hydrogen-terminated germanium (111) with one Ge-H bond per top-layer atom, etch step (*Ge)Ge(OH)3 + H2O(g) → *GeH + Ge(OH)4(g) (H2O breaking the last Ge-Ge back bond), 1.25 nm² surface cell / transition-state theory on RPBE//r2SCAN+rVV10 (remark: r2SCAN+rVV10 missed its lab check on barriers) / log10 of the rate of crossing the barrier in s⁻¹ (from the gas at 1 Torr, per free site, 25 °C): -23.6 / log10 of the rate of crossing the barrier in s⁻¹ (from the gas at 1 Torr, per free site, 250 °C): -12.6 / log10 of the rate of crossing the barrier in s⁻¹ (from the gas at 1 Torr, per free site, 600 °C): -6.7 / log10 of the rate constant of crossing the barrier in s⁻¹ (from the adsorbed state, 25 °C): -15.2
alpha-cristobalite SiO2 (101) surface, single silanol coverage 4.9 /nm², reaction O-BMe2* + O3 → O-BMe(OOOMe)* (oxidant's insertion; following O-H* + BMe3 → O-BMe2* + CH4; the grafted B is bonded to one O of the surface), 1.63 nm² surface cell / transition-state theory on r2SCAN+rVV10 (remark: not checked against measurements; a barrierless path may exist; a lower path may exist; one determinant describes ozone poorly; other bonds change too) / log10 of the rate of crossing the barrier in s⁻¹ (from the gas at 1 Torr, per free site, 100 °C): 2.8 / log10 of the rate of crossing the barrier in s⁻¹ (from the gas at 1 Torr, per free site, 200 °C): 2.6 / log10 of the rate of crossing the barrier in s⁻¹ (from the gas at 1 Torr, per free site, 300 °C): 2.5 / log10 of the rate of crossing the barrier in s⁻¹ (from the gas at 1 Torr, per free site, 400 °C): 2.4 / log10 of the rate constant of crossing the barrier in s⁻¹ (from the adsorbed state, 100 °C): 8.6 / log10 of the rate constant of crossing the barrier in s⁻¹ (from the adsorbed state, 200 °C): 9.1